At the HSE06 on r2SCAN geometries level, a Ga atom (with a share of the trapped electrons; neighbours O at 1.89, 1.92 and 2.04 Å; nearest metal Ga at 2.41 Å; 1.59 Å from the defect) at an O vacancy (charge 0; the missing O was bonded to 3 Ga; nearest metals Ga at 1.6 Å, Ga at 2.0 Å, Ga at 2.1 Å, In at 3.3 Å and Ga at 3.4 Å) in amorphous In-Ga-O with In:Ga = 1:2 (remark: such values missed their lab check; a learned potential made the glass; includes a lasting rearrangement of the glass) shows a quadrupole coupling C_Q of ⁷¹Ga of -29.8 MHz and a field-gradient asymmetry η of 0.61.
According to HSE06, a hafnium-on-aluminum substitution complexed with a magnesium-on-aluminum substitution (Hf_Al–Mg_Al) in wurtzite AlN [P63mc] (charge +1, spin 1/2, about Cs symmetry, nucleus: N with 4 Al at 1.89 to 1.90 Å, 2.89 Å from the atom with the most spin, mean of 2 alike) has a net p spin on the atom (in its PAW sphere) of 0.044 electrons.
At the r²SCAN level, cleavage on the (111) plane of cubic Ge [Fd-3m] (cut across the 2.46 Å interlayer gap) shows a rigid separation energy (at a rigid opening of 1.4 Å) of 1.929 J/m², a rigid separation energy (at a rigid opening of 1.9 Å) of 2.261 J/m², a rigid separation energy (at a rigid opening of 2.6 Å) of 2.412 J/m², a rigid separation energy (at a rigid opening of 3.6 Å) of 2.459 J/m² and a rigid separation energy (rigidly separated, far apart) of 2.473 J/m².
At the PBEsol on HSE06 geometries level, a Si dangling bond (backed by three N) (charge +1; 4.9 Å into the amorphous Si3N4 from the interface at the N face (000-1) of Al0.25Ga0.75N; nearest its centre are Si at 0.0 Å, N at 1.6 Å and N at 1.6 Å) in a stack of Si3N4/Al0.25Ga0.75N stack with interfaces on the polar Al0.25Ga0.75N faces (remark: atoms' shifts narrowly missed their lab check; one small model of the interface) shows an initial-state Si 2p binding-energy shift caused by the defect (one atom 0.0 Å from the defect's centre) of 1.69 eV, an initial-state N 1s binding-energy shift caused by the defect (one atom 1.6 Å from the defect's centre, the lower in value of 2 sorts there) of 1.08 eV, an initial-state N 1s binding-energy shift caused by the defect (one atom 1.6 Å from the defect's centre, the higher in value of 2 sorts there) of 1.20 eV, an initial-state N 1s binding-energy shift caused by the defect (one atom 1.7 Å from the defect's centre) of 1.16 eV, an initial-state Si 2p binding-energy shift caused by the defect (one atom 2.5 Å from the defect's centre) of 0.80 eV and an initial-state Si 2p binding-energy shift caused by the defect (one atom 2.7 Å from the defect's centre) of 0.53 eV.
According to r²SCAN, a Si DB (N_3 back-bonds) with added F, Si3N4 on polar GaN, near-interface (1.0 Å deep in a-Si3N4 on N-face GaN (000-1), interface 2) (remark: one site in one model; the site was built around H, so may be tight; a lower structure may be missing; not checked against measurements) has a binding energy (positive if bound) relative to interstitial F 4.7 Å into the amorphous Si3N4 (Fermi level at mid-gap of GaN) of 2.41 eV and a binding energy (positive if bound) relative to interstitial F 4.7 Å into the amorphous Si3N4 (Fermi level at the CBM of GaN) of 2.41 eV.
At the r2SCAN+rVV10//rev-vdW-DF2 level, solid B3N3Cl6 (SMILES ClB1N(Cl)B(Cl)N(Cl)B(Cl)N1Cl) (molecular crystal, space group R3, 1 formula unit per primitive cell) (remark: the same calculation in rev-vdW-DF2 missed its lab check on differences between like compounds; melting and decomposition are ignored) shows a log10 of the vapor pressure in Pa (25 °C) of -2.9, a log10 of the vapor pressure in Pa (75 °C) of -0.3, a log10 of the vapor pressure in Pa (125 °C) of 1.7, a log10 of the vapor pressure in Pa (175 °C) of 3.2 and a sublimation temperature at a vapor pressure of 1 Torr of 411 K.
At the r2SCAN+rVV10 level, isolated Re atom on substrate-free 1H-MoTe2 single layer with a through-thickness Te divacancy, one Te atom missing from each face at the same lateral site (remark: this method missed its lab check; the path didn't fully converge; may not be converged) shows an energy relative to the free atom (at the transition state for passing through) of -5.28 eV, an energy relative to bulk Re (at the transition state for passing through) of 2.68 eV and an energy relative to an adatom on the pristine sheet (at the transition state for passing through) of -3.80 eV.
According to rev-vdW-DF2, CHCHCCHCH* → CHCHCCHC* + H* on Rh(100) (remark: not checked against measurements) has a reaction energy (each species adsorbed separately) of 0.38 eV.